| compound | system | theory | remark | dissociation energy D_0 [eV] |
|---|---|---|---|---|
| gas-phase dissociation SnH3(NEt2)⁻ → SnH3 + NEt2⁻ | - | ωB97M-V//ωB97X-D3(BJ) | not checked against measurements; the ion is at best metastable | 1.61 |
| bond cleavage in isolated ZrCl$_2$(OH)⁻ giving ZrCl$_2$⁻ + OH | - | ωB97M-V//ωB97X-D3(BJ) | not checked against measurements | 5.15 |
| gas-phase dissociation GaMe2(dmae)⁺ → GaMe2⁺ + dmae | dmae: 2-dimethylaminoethoxo | ωB97M-V//ωB97X-D3(BJ) | not checked against measurements | 2.62 |
| gas-phase release of a singly charged chlorine cation from COCl$_2$⁺ to form ClCO | - | ωB97M-V//ωB97X-D3(BJ) | not checked against measurements | 4.89 |
| gas-phase dissociation AlMe2(OEt)⁺ → AlMe(OEt)⁺ + CH3 | - | ωB97M-V//ωB97X-D3(BJ) | not checked against measurements | 0.82 |
| gas-phase dissociation TaO(OMe)⁻ → TaO + OCH3⁻ | - | ωB97M-V//ωB97X-D3(BJ) | not checked against measurements | 4.16 |
| the gas-phase dissociation SiOClBr⁻ → SiClBr⁻ + O | - | ωB97M-V//ωB97X-D3(BJ) | not checked against measurements | 5.98 |
| gas-phase dissociation Ir(C5Me5)(C2H4)2⁻ → Ir(C2H4)2 + C5Me5⁻ | - | ωB97M-V//ωB97X-D3(BJ) | not checked against measurements; more diffuse functions might bind the anion more; the ion is at best metastable; a dipole-bound anion wouldn't show in this basis | 1.82 |
| MoOCl(OH)⁺ → MoCl(OH)⁺ + O (gas phase) | - | ωB97M-V//ωB97X-D3(BJ) | not checked against measurements | 5.76 |
| gas-phase fragmentation of precursor ion WO$_2$(NH$_2$)⁺ to product ion WO$_2$⁺ and neutral NH$_2$ | - | ωB97M-V//ωB97X-D3(BJ) | not checked against measurements | 4.75 |
| gas-phase dissociation P(OMe)⁻ → P⁻ + OCH3 | - | ωB97M-V//ωB97X-D3(BJ) | not checked against measurements | 3.23 |
| gas-phase dissociation ZrCl3(OEt)⁺ → ZrCl3⁺ + OEt | - | ωB97M-V//ωB97X-D3(BJ) | not checked against measurements; a structure keeps a stray imaginary mode | 2.54 |
| gas-phase dissociation SnMe(OMe)⁻ → Sn(OMe)⁻ + CH3 | - | ωB97M-V//ωB97X-D3(BJ) | not checked against measurements | 2.26 |
| breakup of the loosely bound anionic complex CHClI$_2$⁻ into free I⁻ and neutral CHClI in vacuum | - | ωB97M-V//ωB97X-D3(BJ) | not checked against measurements | 0.41 |
| CoBr(CO)$_3$⁺ → Co(CO)$_3$⁺ + Br (gas phase) | - | ωB97M-V//ωB97X-D3(BJ) | not checked against measurements; a ground state's spin is unsure | 1.51 |
| WClBr⁻(g) → WCl⁻(g) + Br(g) | - | ωB97M-V//ωB97X-D3(BJ) | not checked against measurements; includes a large, rough spin-orbit shift; a ground state's spin is unsure; the ion may have a lower form | 4.05 |
| the gas-phase dissociation TaCl4(OPh)⁻ → TaCl4 + OPh⁻ | - | ωB97M-V//ωB97X-D3(BJ) | not checked against measurements | 3.37 |
| CF$_3$CFC(O)CF$_2$CF$_3$ + CF$_3$⁺ product channel in the gas-phase dissociation of C$_6$F$_{12}$O⁺ | parent molecule: perfluoro(2-methyl-3-pentanone) | ωB97M-V//ωB97X-D3(BJ) | not checked against measurements | 1.29 |
| gas-phase reaction Mg(SH)$_2$⁻ → Mg(SH) + SH⁻ | - | ωB97M-V//ωB97X-D3(BJ) | not checked against measurements | 2.15 |
| gas-phase dissociation Zr(iPr)(OMe)3⁻ → Zr(OMe)3 + iPr⁻ | - | ωB97M-V//ωB97X-D3(BJ) | not checked against measurements; the ion is at best metastable | 2.52 |
| gas-phase dissociation Hf(NMe2)4⁺ → Hf(NMe2)3 + NMe2⁺ | - | ωB97M-V//ωB97X-D3(BJ) | not checked against measurements; a ground state's spin is unsure; the ion is taken intact, though it has a lower isomer | 6.02 |
| NiO + OH⁺ product channel in the gas-phase dissociation of NiO(OH)⁺ | - | ωB97M-V//ωB97X-D3(BJ) | not checked against measurements; a ground state's spin is unsure | 5.81 |
| gas-phase dissociation TiCl2(OEt)⁻ → TiCl2 + OEt⁻ | - | ωB97M-V//ωB97X-D3(BJ) | not checked against measurements | 4.24 |
| gas-phase dissociation MoO2Cl2(NMe3)⁻ → MoOCl2(NMe3) + O⁻ | - | ωB97M-V//ωB97X-D3(BJ) | not checked against measurements; a ground state's spin is unsure | 6.18 |